First-principles data

tetragonal O$_{3}$SrTi (#140), Au at the Ti position ($\mathrm{Au_{Ti}}$), charge -2, spin 1/2, about C1 symmetry, nucleus: Sr with 11 O at 2.55 to 2.91 Å, 3.4 Å from the atom with the most spin by DD-PBE0 on HSE06 geometries (remark: this charge is never the stable one; some of the distortion may be the host's own) → ⁸⁷Sr QCC (eQV_zz/h) -14.9 MHz, Voronoi spin population of the atom -0.001 electrons
A-La$_{2}$O$_{3}$, Sr–F defect pair ($\mathrm{Sr_{La}}$–$\mathrm{F_{O}}$), charge +1, spin 1/2, on the O site with 6 La at a mean 2.73 Å, about C1 symmetry, nucleus: Sr with 6 O at 2.38 to 2.83 Å and 1 F at 2.82 Å, part of the defect, 2.83 Å from the atom with the most spin by r²SCAN on HSE06 geometries (remark: a lower, rearranged state exists) → ⁸⁷Sr QCC (eQV_zz/h) 54.9 MHz, Voronoi spin population of the atom -0.002 electrons